Calculated properties

We ran transition-state theory on rev-vdW-DF2//r2SCAN+rVV10 on dicarbonyl(methylcyclopentadienyl)(nitrosyl)molybdenum adsorbed on amorphous MoO3 with 4.1 OH/nm² (model of the native oxide on Mo) (1.46 nm² surface unit cell) (remark: not checked against measurements; one patch of a glass that a learned potential made) and found that its Arrhenius activation energy Ea,des for desorption of the intact molecule, T = 250 °C is 0.83 eV, its lg(k_des/s⁻¹), molecular desorption, T = 150 °C is 8.5, its lg(k_des/s⁻¹), molecular desorption, T = 250 °C is 10.4, its lg(k_des/s⁻¹), molecular desorption, T = 350 °C is 11.7 and its lg(k_des/s⁻¹), molecular desorption, T = 450 °C is 12.6.
When bis(ethylcyclopentadienyl)ruthenium adsorbed on a full inhibitor layer of butyl(dimethylamino)dimethylsilane (bound by SiMe2(nBu)(NMe2) → SiC8H20N* + ½ H2; 1.9 per nm²), less one molecule per cell, on clean Ru(0001) (1.57 nm² surface unit cell) is calculated with transition-state theory on optB88-vdW//r2SCAN+rVV10 (remark: not checked against measurements; the inhibitors move aside, over an unknown barrier; with estimated vibrations), the Arrhenius activation energy Ea,des for desorption of the intact molecule, T = 250 °C is 1.31 eV, the lg(k_des/s⁻¹), molecular desorption, T = 150 °C is 2.9, the lg(k_des/s⁻¹), molecular desorption, T = 250 °C is 5.9 and the lg(k_des/s⁻¹), molecular desorption, T = 350 °C is 7.9.
When MoCl5 adsorbed on a full inhibitor layer of butanethiol (bound by BuSH → C4H9S* + H*; 3.6 per nm²), less one molecule per cell, on CoSi2(111) (bare, Si-Co-Si termination) (1.10 nm² surface unit cell) is calculated with transition-state theory on rev-vdW-DF2//r2SCAN+rVV10 (remark: not checked against measurements; with estimated vibrations), the Arrhenius activation energy Ea,des for desorption of the intact molecule, T = 400 °C is 1.88 eV, the lg(k_des/s⁻¹), molecular desorption, T = 250 °C is 0.7, the lg(k_des/s⁻¹), molecular desorption, T = 400 °C is 4.7 and the lg(k_des/s⁻¹), molecular desorption, T = 550 °C is 7.3.
When MoO2Cl2 adsorbed on a full inhibitor layer of (dimethylamino)dimethyl(3,3,3-trifluoropropyl)silane (bound by SiMe2(C2H4CF3)(NMe2) + H* → SiC5H10F3* + C2H7N; 2.1 per nm²), less one molecule per cell, on amorphous SiO2 with 4.1 OH per nm² (1.45 nm² cell) is calculated with transition-state theory on r2SCAN+rVV10 (remark: not checked against measurements; one patch of a glass that a learned potential made; the slab has a lower form; with estimated vibrations), the Arrhenius activation energy Ea,des for desorption of the intact molecule, T = 400 °C is 0.77 eV, the log10 of the pre-exponential factor for molecular desorption in s⁻¹ at 400 °C is 18.9, the lg(k_des/s⁻¹), molecular desorption, T = 250 °C is 11.4 and the lg(k_des/s⁻¹), molecular desorption, T = 400 °C is 13.1.
We ran transition-state theory on r2SCAN+rVV10 on (cyclopentadienyl)tris(dimethylamido)zirconium adsorbed on a full inhibitor layer of aniline (bound by aniline + OH* → C6H6N* + H2O; 4.2 per nm²) on amorphous HfO2 surface bearing 6.7 OH groups per nm² (1.19 nm² surface unit cell) (remark: not checked against measurements; one patch of a glass that a learned potential made; with estimated vibrations) and found that its Arrhenius activation energy Ea,des for desorption of the intact molecule, T = 250 °C is 0.63 eV, its log10 of the pre-exponential factor for molecular desorption in s⁻¹ at 250 °C is 19.0, its lg(k_des/s⁻¹), molecular desorption, T = 150 °C is 11.5 and its lg(k_des/s⁻¹), molecular desorption, T = 250 °C is 12.9.
We ran transition-state theory on optB88-vdW//r2SCAN+rVV10 on RuO4 adsorbed on a full inhibitor layer of thiophene (bound by thiophene → C4H3S* + ½ H2; 4.7 per nm²), less one molecule per cell, on clean Cu(111) (1.48 nm² surface unit cell) (remark: not checked against measurements; with estimated vibrations) and found that its Arrhenius activation energy Ea,des for desorption of the intact molecule, T = 250 °C is 2.74 eV, its lg(k_des/s⁻¹), molecular desorption, T = 150 °C is -15.6, its lg(k_des/s⁻¹), molecular desorption, T = 250 °C is -9.4 and its lg(k_des/s⁻¹), molecular desorption, T = 350 °C is -5.1.
We ran transition-state theory on r2SCAN+rVV10 on bis(ethylcyclopentadienyl)ruthenium adsorbed on a full inhibitor layer of p-toluidine (bound by toluidine → C7H8N* + ½ H2; 5.6 per nm²), less one molecule per cell, on bare TiN(100) (1.78 nm² cell) (remark: not checked against measurements; with estimated vibrations) and found that its Arrhenius activation energy Ea,des for desorption of the intact molecule, T = 250 °C is 0.62 eV, its log10 of the pre-exponential factor for molecular desorption in s⁻¹ at 250 °C is 18.2, its lg(k_des/s⁻¹), molecular desorption, T = 150 °C is 10.8 and its lg(k_des/s⁻¹), molecular desorption, T = 250 °C is 12.2.
We ran transition-state theory on optB88-vdW//r2SCAN+rVV10 on MoO2Cl2 adsorbed on H-passivated Ge(100)-2×1 with each dimer atom bonded to one H (1.28 nm² surface unit cell) (remark: not checked against measurements) and found that its Arrhenius activation energy Ea,des for desorption of the intact molecule, T = 250 °C is 0.42 eV, its lg(k_des/s⁻¹), molecular desorption, T = 150 °C is 11.4, its lg(k_des/s⁻¹), molecular desorption, T = 250 °C is 12.4 and its lg(k_des/s⁻¹), molecular desorption, T = 350 °C is 13.0.
When bis(ethylbenzene)molybdenum adsorbed on a full inhibitor layer of aniline (bound by aniline → C6H6N* + ½ H2; 2.7 per nm²) on clean W(110) (1.48 nm² surface unit cell) is calculated with transition-state theory on rev-vdW-DF2//r2SCAN+rVV10 (remark: not checked against measurements; a structure isn't fully relaxed; with estimated vibrations), the Arrhenius activation energy Ea,des for desorption of the intact molecule, T = 250 °C is 0.74 eV, the lg(k_des/s⁻¹), molecular desorption, T = 150 °C is 9.7, the lg(k_des/s⁻¹), molecular desorption, T = 250 °C is 11.4 and the lg(k_des/s⁻¹), molecular desorption, T = 350 °C is 12.5.
We ran transition-state theory on r2SCAN+rVV10 on MoCl5 adsorbed on a full inhibitor layer of butanethiol (bound by BuSH + NH2* → C4H9S* + NH3; 3.4 per nm²) on Si(100)-(2×1):NH2,H (one pair per dimer, NH2 confined to one side of the dimer row) (1.18 nm² surface unit cell) (remark: not checked against measurements; with estimated vibrations) and found that its Arrhenius activation energy Ea,des for desorption of the intact molecule, T = 400 °C is 0.52 eV, its log10 of the pre-exponential factor for molecular desorption in s⁻¹ at 400 °C is 16.5, its lg(k_des/s⁻¹), molecular desorption, T = 250 °C is 11.5 and its lg(k_des/s⁻¹), molecular desorption, T = 400 °C is 12.7.
We ran transition-state theory on optB88-vdW//r2SCAN+rVV10 on H2 adsorbed on a full inhibitor layer of acetic acid (bound by AcOH → C2H3O2* + H*; 3.2 per nm²) on clean C54-TiSi2(001) surface (1.57 nm² surface unit cell) (remark: r2SCAN+rVV10 missed its lab check on layers' densities and losses; the slab has a lower form) and found that its Arrhenius activation energy Ea,des for desorption of the intact molecule, T = 250 °C is 0.04 eV, its lg(k_des/s⁻¹), molecular desorption, T = 150 °C is 12.5, its lg(k_des/s⁻¹), molecular desorption, T = 250 °C is 12.6, its lg(k_des/s⁻¹), molecular desorption, T = 350 °C is 12.6 and its lg(k_des/s⁻¹), molecular desorption, T = 450 °C is 12.7.
When tetrakis(dimethylamido)hafnium adsorbed on a full inhibitor layer of butanethiol (bound by BuSH → C4H9S* + H*; 4.4 per nm²) on clean (010) surface of orthorhombic NiSi (Pnma, b < a and b < c) (1.13 nm² surface unit cell) is calculated with transition-state theory on optB88-vdW//r2SCAN+rVV10 (remark: not checked against measurements; crowded by its periodic images; the slab has a lower form; with estimated vibrations), the Arrhenius activation energy Ea,des for desorption of the intact molecule, T = 250 °C is 0.93 eV, the lg(k_des/s⁻¹), molecular desorption, T = 150 °C is 8.0, the lg(k_des/s⁻¹), molecular desorption, T = 250 °C is 10.2 and the lg(k_des/s⁻¹), molecular desorption, T = 350 °C is 11.6.
We ran transition-state theory on optB88-vdW//r2SCAN+rVV10 on (cyclopentadienyl)tris(dimethylamido)hafnium adsorbed on β-Si3N4(0001) (surface groups per nm²: 6.0 Si-H, 6.0 NH) (1.50 nm² surface unit cell) (remark: not checked against measurements) and found that its Arrhenius activation energy Ea,des for desorption of the intact molecule, T = 250 °C is 0.82 eV, its lg(k_des/s⁻¹), molecular desorption, T = 150 °C is 8.8, its lg(k_des/s⁻¹), molecular desorption, T = 250 °C is 10.7, its lg(k_des/s⁻¹), molecular desorption, T = 350 °C is 12.0 and its lg(k_des/s⁻¹), molecular desorption, T = 450 °C is 12.9.
When H2O adsorbed on a full inhibitor layer of acetic acid (bound by AcOH → C2H3O2* + ½ H2; 6.8 per nm²) on clean Co(0001) (1.47 nm² surface unit cell) is calculated with transition-state theory on rev-vdW-DF2//r2SCAN+rVV10 (remark: r2SCAN+rVV10 missed its lab check on layers' densities and losses), the Arrhenius activation energy Ea,des for desorption of the intact molecule, T = 250 °C is 0.43 eV, the lg(k_des/s⁻¹), molecular desorption, T = 150 °C is 11.3, the lg(k_des/s⁻¹), molecular desorption, T = 250 °C is 12.3 and the lg(k_des/s⁻¹), molecular desorption, T = 350 °C is 13.0.
When H2 adsorbed on hydroxylated monoclinic ZrO2(-111), with 4.5 bridging OH per nm², carrying the product of O-H* + Ru(PhEt)(Et-chd) → O-Ru(PhEt)(Et-chd·H)* (1.33 nm² surface unit cell) is calculated with transition-state theory on ωB97M-V//r2SCAN+rVV10 (remark: not checked against measurements), the Arrhenius activation energy Ea,des for desorption of the intact molecule, T = 250 °C is 0.18 eV, the lg(k_des/s⁻¹), molecular desorption, T = 150 °C is 11.7, the lg(k_des/s⁻¹), molecular desorption, T = 250 °C is 12.2, the lg(k_des/s⁻¹), molecular desorption, T = 350 °C is 12.4 and the lg(k_des/s⁻¹), molecular desorption, T = 450 °C is 12.6.
We ran transition-state theory on optB88-vdW//r2SCAN+rVV10 on HfCl4 adsorbed on a full inhibitor layer of pyridine (bound by pyridine → pyridine*; 1.9 per nm²) on amorphous RuO2 film on Ru(0001) bearing 3.8 OH/nm² (model of the native oxide on Ru) (1.57 nm² surface unit cell) (remark: not checked against measurements; its electronic state is in doubt; one patch of a glass that a learned potential made; the reference layer relaxed to a lower form; with estimated vibrations) and found that its Arrhenius activation energy Ea,des for desorption of the intact molecule, T = 250 °C is 2.69 eV, its lg(k_des/s⁻¹), molecular desorption, T = 150 °C is -13.3, its lg(k_des/s⁻¹), molecular desorption, T = 250 °C is -7.2 and its lg(k_des/s⁻¹), molecular desorption, T = 350 °C is -3.0.
When tricarbonyl(cycloheptatriene)molybdenum adsorbed on (0001) surface of wurtzite CoO bearing 5.7 bridging OH groups per square nanometre, representing cobalt native oxide (1.40 nm² surface unit cell) is calculated with transition-state theory on r2SCAN+rVV10 (remark: not checked against measurements; includes a rearrangement of the surface; the adsorbed molecule has a nearly broken bond), the Arrhenius activation energy Ea,des for desorption of the intact molecule, T = 250 °C is 1.24 eV, the log10 of the pre-exponential factor for molecular desorption in s⁻¹ at 250 °C is 17.6, the lg(k_des/s⁻¹), molecular desorption, T = 150 °C is 2.8, the lg(k_des/s⁻¹), molecular desorption, T = 250 °C is 5.7, the lg(k_des/s⁻¹), molecular desorption, T = 350 °C is 7.6 and the lg(k_des/s⁻¹), molecular desorption, T = 450 °C is 8.9.
When HfCl4 adsorbed on a full inhibitor layer of (dimethylamino)trimethylsilane (bound by SiMe3(NMe2) → SiC5H14N* + ½ H2; 1.9 per nm²), less one molecule per cell, on clean Ir(111) (1.59 nm² surface unit cell) is calculated with transition-state theory on optB88-vdW//r2SCAN+rVV10 (remark: not checked against measurements; with estimated vibrations), the Arrhenius activation energy Ea,des for desorption of the intact molecule, T = 250 °C is 2.14 eV, the lg(k_des/s⁻¹), molecular desorption, T = 150 °C is -8.2, the lg(k_des/s⁻¹), molecular desorption, T = 250 °C is -3.3 and the lg(k_des/s⁻¹), molecular desorption, T = 350 °C is 0.0.